We ran optB88-vdW//r²SCAN+rVV10 on the reaction O-H* + MoO2Cl2 → O-MoO2Cl* + HCl at a full inhibitor layer of CF3COOH (bound by CF3COOH + OH* → C2O2F3* + H2O; 3.4 per nm²) on amorphous SiO2 with 4.1 OH/nm² (slab cell with a surface area of 1.45 nm²) (remark: not checked against measurements; one patch of a glass that a learned potential made; the slab has a lower form) and found that its transition-state energy (relative to the separated reactants) is 0.89 eV, its activation barrier (from the adsorbed state) is 1.42 eV, its reaction energy (from the separated reactants to the adsorbed products) is 0.33 eV and its reaction energy (from the separated reactants to the separated products) is 0.63 eV.